Calculated properties

We ran HSE06 on r²SCAN geometries on an O atom (bonded to 3 Ga; to 1 In and 2 Ga without the defect; 2.08 Å from the defect) at an O vacancy (charge +2; the missing O was bonded to 4 Ga; nearest metals Ga at 2.1 Å, Ga at 2.1 Å, Ga at 2.1 Å, Ga at 2.2 Å and Ga at 3.3 Å) in amorphous In-Ga oxide (In:Ga = 1:2) (remark: such values missed their lab check; a learned potential made the glass) and found that its C_Q(¹⁷O) is 4.50 MHz.

When an O atom (bonded to 1 In and 2 Ga at 1.88 to 2.10 Å) in low-density a-InGaZnO$_4$ (ρ = 5.24 g/cm³) (quenched structure 5, no defects) is calculated with r²SCAN (remark: such values missed their lab check; a learned potential made the glass), the C_Q(¹⁷O) is 3.04 MHz and the η (EFG) is 0.47.

We ran HSE06 on r²SCAN geometries on an O atom (bonded to 2 In and 1 Ga; 2.39 Å from the defect) at interstitial H (charge +1; as a hydroxyl; nearest metals In at 2.6 Å, In at 2.7 Å, In at 2.7 Å, Zn at 2.8 Å and Ga at 3.2 Å) in amorphous In-Ga-Zn oxide (In:Ga:Zn = 2:1:1) (remark: such values missed their lab check; a learned potential made the glass) and found that its C_Q(¹⁷O) is 4.57 MHz.

We ran r²SCAN on an O atom (bonded to 2 In, 1 Ga and 1 Zn; 3.99 Å from the defect) at interstitial H (charge -1; as a hydroxyl; nearest metals In at 2.6 Å, In at 2.7 Å, In at 2.7 Å, In at 2.8 Å and In at 2.9 Å) in amorphous In-Ga-Zn oxide (In:Ga:Zn = 10:1:1) (remark: such values missed their lab check; a learned potential made the glass; it may ionize in a larger cell; metals trap two of the electrons, and in HSE06 such forms are almost never as stable as charge +1) and found that its C_Q(¹⁷O) is 3.64 MHz and its η (EFG) is 0.80.

When an O atom (bonded to 3 In and 1 Ga at 1.92 to 2.28 Å) in amorphous In-Ga oxide (In:Ga = 1:1) (defect-free, quenched sample 1) is calculated with LAK on r²SCAN geometries (remark: such values missed their lab check; a learned potential made the glass), the C_Q(¹⁷O) is 3.78 MHz.

We ran r²SCAN with semicore states on an O atom (bonded to 1 In and 3 Zn at 1.93 to 2.11 Å) in amorphous mixed oxide of indium, gallium and zinc in the atomic proportions 5:1:6 (quenched structure 3, no defects) (remark: such values missed their lab check; a learned potential made the glass) and found that its C_Q(¹⁷O) is 0.95 MHz.

When an O atom (bonded to 3 Ga at 1.86 to 1.97 Å) in amorphous Ga2O3 (defect-free, quenched sample 2) is calculated with r²SCAN (remark: such values missed their lab check; a learned potential made the glass), the C_Q(¹⁷O) is 6.09 MHz and the η (EFG) is 0.23.

When an O atom (bonded to 2 In, 1 Ga and 1 Zn; to 1 In, 1 Ga and 1 Zn without the defect; 2.64 Å from the defect) at interstitial H (charge -1; as H on metal; nearest metals Zn at 1.7 Å, In at 1.9 Å, Ga at 2.4 Å, Zn at 3.2 Å and In at 3.3 Å) in amorphous mixed oxide of indium, gallium and zinc in the atomic proportions 3:1:2 is calculated with HSE06 on r²SCAN geometries (remark: such values missed their lab check; a learned potential made the glass; usually not the lowest form at this charge), the C_Q(¹⁷O) is 2.49 MHz.

We ran HSE06 on r²SCAN geometries on an O atom (bonded to 4 In; 2.49 Å from the defect) at an O vacancy holding two H (charge 0; as two H on metals; the missing O was bonded to 4 In; nearest metals In at 2.1 Å, In at 2.2 Å, In at 2.2 Å, In at 2.3 Å and Zn at 3.5 Å) in non-crystalline In-Zn oxide of metal composition In:Zn = 1:1 (remark: such values missed their lab check; a learned potential made the glass) and found that its C_Q(¹⁷O) is -1.51 MHz.

When an O atom (bonded to 2 Ga and 1 Zn; 2.95 Å from the defect) at an O vacancy (charge +2; the missing O was bonded to 1 Ga and 2 Zn; nearest metals Zn at 2.4 Å, Zn at 2.5 Å, Ga at 3.0 Å, Zn at 3.6 Å and Zn at 3.6 Å) in amorphous mixed oxide of indium, gallium and zinc in the atomic proportions 1:1:2 is calculated with HSE06 on r²SCAN geometries (remark: such values missed their lab check; a learned potential made the glass), the C_Q(¹⁷O) is 4.18 MHz.

We ran r²SCAN with semicore states on an O atom (bonded to 2 In and 1 Zn at 1.97 to 2.15 Å) in amorphous mixed oxide of indium, gallium and zinc in the atomic proportions 2:2:1 (quenched structure 5, no defects) (remark: such values missed their lab check; a learned potential made the glass) and found that its C_Q(¹⁷O) is 5.69 MHz.

When an O atom (bonded to 2 In, 1 Ga and 1 Zn; 3.94 Å from the defect) at interstitial H (charge +1; as a hydroxyl; nearest metals Zn at 2.4 Å, In at 2.5 Å, In at 2.8 Å, Ga at 2.9 Å and Zn at 2.9 Å) in amorphous mixed oxide of indium, gallium and zinc in the atomic proportions 1:3:2 is calculated with r²SCAN (remark: such values missed their lab check; a learned potential made the glass), the C_Q(¹⁷O) is -3.26 MHz and the η (EFG) is 0.88.